Computed values

AlN in the wurtzite structure, (0001) thin film under -2% epitaxial strain, equal biaxial, single domain / r²SCAN+rVV10 (remark: not checked against measurements) / piezoelectric stress coefficient e33: 1.18 C/m2 / piezoelectric stress coefficient e31: -0.71 C/m2 / piezoelectric stress coefficient e15: -0.46 C/m2 / e31,f: -1.01 C/m2
LuRh3C (space group Pm-3m), r2SCAN structure / r2SCAN meta-GGA / G/A (ballistic) across (001): 0.0776 ×10¹⁵ S/m² / G/A (ballistic) across (110): 0.0685 ×10¹⁵ S/m² / G/A (ballistic) across (111): 0.0686 ×10¹⁵ S/m²